Simulation summary

When a surface In atom (bonded to 4 O, and to Cl of the adsorbate; 1.3 Å below the adsorbate-free surface's top heavy atom) beside intact adsorbed TiCl4 on non-crystalline InGaZnO<sub>4</sub> carrying 6.9 OH per nm² of surface (coverage 0.86 per nm²) is calculated with HSE06 ΔSCF on r2SCAN+rVV10 geometries (remark: its lab check passed, but had no case like this; one small patch, and a learned potential made the glass; the surface is metastable, as it has a lower form; a bond of the surface opens), the In 3d5/2 chemical shift referenced to the substrate's own In 3d5/2 line is 0.77 eV.